Calculations on an O atom (bonded to 3 In and 1 Ga at 1.87 to 2.47 Å) in amorphous InGaZnO4 (defect-free, quenched sample 5) with r2SCAN with semicore states (remark: such values missed their lab check; a learned potential made the glass) yield an oxygen-17 quadrupolar coupling C_Q of 2.92 MHz.